DFT results

PBE0-D3(BJ) run on the gas-phase reaction TeCl(SMe) → TeCl + SMe (remark: not checked against measurements; spin-orbit coupling is treated only roughly) finished: bond dissociation enthalpy at 298 K = 218.4 kJ/mol, reaction entropy at 298 K and 1 bar = 140 J/(mol K)
r2SCAN-D4//PBE0-D3(BJ) run on the gas-phase reaction MnF3 → MnF2 + F finished: bond dissociation enthalpy at 298 K = 352.1 kJ/mol